Mo(110), with half a layer of O in threefold hollows (2×1), surface Mo atom (bonded to 2 O, H and 10 Mo; 1.1 Å below the adsorbate-free surface's top heavy atom) beside the adsorbed product of the step NH3 → NH2* + H* (NH3 dissociates at a bond to H), coverage 0.89 per nm² by RPBE ΔSCF on r2SCAN+rVV10 geometries (remark: the product may have lower forms) => BE(Mo 3d5/2) relative to the Fermi edge with single-line experimental calibration 228.24 eV, ΔE$_B$(Mo 3d5/2) relative to the substrate line 0.35 eV